Crystal & Method & Remark & Electron Schottky barrier [eV] & Hole Schottky barrier [eV] \\
\hline
NbCrN/InAlAs₂ (001) contact & r2SCAN with HSE06 band edges & this method failed its lab check & 0.36 & 1.00 \\
W₅Si₃ (110) contact on hexagonal CdSe (11-20) & r2SCAN+rVV10 with HSE06 band edges & this method failed a lab check: a barrier's change between two metals on one substrate & -0.20 & 1.66 \\